First-principles data

Si: the Si(001) surface with 4 N and 2 H added, structure 2dc0de / PBEsol / energy from the start -6.40 eV